Simulation summary

Within DFT-r2SCAN, ordered Ga<sub>0.7</sub>Al<sub>0.3</sub> (C2/m, No. 12) is found to have an unscreened Drude ħω_p of 11.40 eV, a minimum principal-axis bare plasma energy ħω_p,min of 10.68 eV, a lowest bulk plasmon energy of 14.23 eV, a −ε′/ε″ (633 nm) of 3.4, an absorptance averaged over the solar spectrum in the opaque limit of 6 % and a daylight transmission at 10 nm thickness of 8 %.